First-principles data

- In2Al2NP3 [P3m1], neutral vacant nitrogen site (Vac_N), 32-atom cell: rMS-RPBEl (remark: doubtful: the moment doesn't fit the electron count, so bands are partly filled on this k-mesh) theoretical gap between filled and empty levels 0.000 eV
- (010)-oriented Y4CuIn surface [P21/m], 13.9 Å film: HSE06 density of states within about 0.2 eV of the Fermi level 0.802 states/eV per atom